CCSD(T)//ωB97X-D3(BJ) gives gaseous Hf(MeCp) (name: (methylcyclopentadienyl)hafnium) (remark: not checked against measurements; spin-contaminated; a ground state's spin is unsure; more diffuse functions might bind the anion more) an adiabatic electron affinity of 0.37 eV.
CCSD(T)//ωB97X-D3(BJ) gives gaseous ZrI2 (name: zirconium diiodide) (remark: not checked against measurements; a ground state's spin is unsure) an adiabatic electron affinity of 1.72 eV.
r2SCAN-D4//ωB97X-D3(BJ) predicts that gaseous BH(NEtMe) (name: (ethylmethylamido)hydridoboron) (remark: not checked against measurements; the ion is at best metastable) has an adiabatic electron affinity of -0.24 eV and a negative-ion vertical detachment energy of 0.00 eV.
PBE0-D3(BJ)//ωB97X-D3(BJ) predicts that gaseous ZnMe2(NCMe) (name: (acetonitrile)dimethylzinc) (remark: not checked against measurements; the ion is at best metastable; a dipole-bound anion wouldn't show in this basis) has an adiabatic electron affinity of -0.03 eV.
CCSD(T)//ωB97X-D3(BJ) gives gaseous SiH3(NCO) (name: (isocyanato)silane) (remark: not checked against measurements; the ion is at best metastable) an adiabatic electron affinity of -0.37 eV and a negative-ion vertical detachment energy of 1.21 eV.
PBE0-D3(BJ)//ωB97X-D3(BJ) gives gaseous O2 (name: oxygen) (remark: this method's mean absolute error is over its lab check's limit) an adiabatic electron affinity of 0.26 eV.
ωB97M-V//ωB97X-D3(BJ) gives gaseous CF2Br2 (name: dibromodifluoromethane) (remark: not checked against measurements) an adiabatic electron affinity of 1.15 eV and a negative-ion vertical detachment energy of 3.01 eV.
PBE0-D3(BJ)//ωB97X-D3(BJ) gives gaseous SiEtF3 (name: ethyltrifluorosilane) (remark: this method's mean absolute error is over its lab check's limit; the ion is at best metastable; a dipole-bound anion wouldn't show in this basis) an adiabatic electron affinity of -0.81 eV.
B2GP-PLYP-D3(BJ)//ωB97X-D3(BJ) predicts that gaseous FeI2(CO) (name: carbonyldiiodoiron) (remark: not checked against measurements; spin-contaminated) has an adiabatic electron affinity of 3.03 eV.
B2GP-PLYP-D3(BJ)//ωB97X-D3(BJ) gives gaseous MoO(Me-amd)2 (name: bis(N,N'-dimethylacetamidinato)oxomolybdenum) (remark: not checked against measurements; the ion is at best metastable; a dipole-bound anion wouldn't show in this basis) an adiabatic electron affinity of -0.63 eV.
ωB97M-V//ωB97X-D3(BJ) predicts that gaseous GaCl2(NHtBu) (name: (tert-butylamido)dichlorogallium) (remark: not checked against measurements) has an adiabatic electron affinity of 1.17 eV and a negative-ion vertical detachment energy of 2.65 eV.
r2SCAN-D4//ωB97X-D3(BJ) predicts that gaseous OEt (name: ethoxyl radical) (remark: this method's mean absolute error is over its lab check's limit; a structure keeps a stray imaginary mode) has an adiabatic electron affinity of 1.50 eV.
PBE0-D3(BJ)//ωB97X-D3(BJ) predicts that gaseous MgCp(NHMe) (name: (cyclopentadienyl)(methylamido)magnesium) (remark: not checked against measurements; the ion is at best metastable) has an adiabatic electron affinity of 0.10 eV and a negative-ion vertical detachment energy of 0.68 eV.
ωB97M-V//ωB97X-D3(BJ) predicts that gaseous Ni(O2CH) (name: (formato)nickel) (remark: not checked against measurements; a ground state's spin is unsure) has an adiabatic electron affinity of 0.80 eV and a negative-ion vertical detachment energy of 1.24 eV.
B2GP-PLYP-D3(BJ)//ωB97X-D3(BJ) gives gaseous NEtMe (name: ethylmethylaminyl radical) an adiabatic electron affinity of 0.57 eV.
ωB97M-V//ωB97X-D3(BJ) predicts that gaseous Mn(MeCp)(CO)3 (name: tricarbonyl(methylcyclopentadienyl)manganese) (remark: not checked against measurements; the double hybrid and the other functionals disagree; a structure keeps a stray imaginary mode; the ion is at best metastable; a dipole-bound anion wouldn't show in this basis) has an adiabatic electron affinity of -0.16 eV.